Compound  Space group  Case  Method  Remark  Result
rhombohedral Pd3Se2  R32, no. 155  under 2.5 GPa  MACE-MPA-0 (machine-learned potential)  -  lowest optical phonon at the zone centre (negative if imaginary) 89.00 cm⁻¹
orthorhombic Ba4BiAsO8  Cmmm, no. 65  +0.75% axial strain in the [100] direction  HSE  -  lattice constant a 5.887 Å; lattice constant b 13.45 Å; lattice constant c 5.900 Å; density 6.835 g/cm³; mean distance to the nearest neighbour 2.190 Å; shortest distance from Bi to its first shell of neighbours 2.298 Å
rhombohedral K2TlAsI6  R3, no. 146  -  r2SCAN+D4  -  hole mass (harmonic mean over directions) 0.239 m_e
trigonal KLaBaF6  P3, no. 143  -  HSE  doubtful  hole mass (harmonic mean over directions) 2.197 m_e
orthorhombic iridium monoboride  Pnma, no. 62  -  WC  -  density of states within about 0.2 eV of the Fermi level 0.116 states/eV per atom
tetragonal Sr2Fe2OS2F2  I4/mmm, no. 139  -  TM  -  calculated band gap 0.00 eV
NiAs-type SnCu  -  [0001]–[11-20] shear strain: +3%  PET-OMAD-S (machine-learned potential)  without LO-TO splitting  highest zone-center phonon frequency 234 cm⁻¹
rhombohedral Cd5SSeTe3  R3m, no. 160  -1.6% axial strain in the [0001] direction  HSE  -  calculated band gap 1.05 eV
monoclinic Si2GeSn  Cm, no. 8  -1.5% axial strain in the [010] direction  PET-OMAD-S (machine-learned potential)  -  energy relative to the unstrained cell 1.562 meV/atom; uniaxial stress, positive in tension -1.340 GPa
rhombohedral In4BPSb4  R3m, no. 160  -  GGA-PBEsol  -  volume 29.9 Å³ per atom
Cd5HgSTe5  P3m1  -  DD-RSH-CAM  -  calculated band gap 1.05 eV
orthorhombic Ca5SSe4  Immm, no. 71  -  r²SCAN  -  calculated smallest direct gap 2.793 eV
monoclinic InAlTe2  Cc, no. 9  -  PET-OMAD-S (machine-learned potential)  -  volume 29.7 Å³ per atom
trigonal SrLaAg2Sb2  P-3m1, no. 164  -  GGA-PBEsol  -  elastic constant C33 56.97 GPa; elastic constant C44 31.29 GPa; Poisson's ratio (Hill average) 0.271; longitudinal speed of sound in a polycrystal 3.712 km/s; transverse speed of sound in a polycrystal 2.082 km/s; elastic Debye temperature 230.7 K
cubic K6OTe2  Fm-3m, no. 225  -  SevenNet-l3i5 (machine-learned potential)  -  formation energy -1.07 eV per atom
InGaAlN3  P3m1  +1% uniaxial strain along [0001]  PBEsol on HSE06 bands + SOC  -  electron mobility at 300 K (mean over directions) 1371 cm²/(V s); electron mobility at 300 K (along the stress) 1564 cm²/(V s); electron mobility at 300 K (across the stress, on average) 1275 cm²/(V s); hole mobility at 300 K (mean over directions) 28.95 cm²/(V s); hole mobility at 300 K (along the stress) 2.566 cm²/(V s); hole mobility at 300 K (across the stress, on average) 42.14 cm²/(V s)